DFT results

B3LYP-D4/C-PCM run on TS-2 of aqueous H2O2 attack, O–O bond preserved, cleaving the Al–O bond in AlCl2(H2O)-OAl(OH)2(H2O), an Al2O3 cluster model, 3 further explicit waters, etchant at 1 mol/L, a path on which the metal first binds the new group; at this point: Al-O breaks finished: Al–O_LG distance (LG: leaving group) = 2.649 Å, abs(ν_imag) = 94 cm-1
ωB97X-D3(BJ) run on intermediate of the gas-phase ligand exchange Ir(acac)(cod) + Al(CH3)2Cl → Ir(cod)Cl + Al(acac)(CH3)2, singlet, with both the old and the new bonds; acac: acetylacetonate, cod: 1,5-cyclooctadiene finished: Al–O separation for the bond created by the reaction = 1.81 Å, Mayer bond order (MBO) of the Al–O bond created during the reaction = 0.71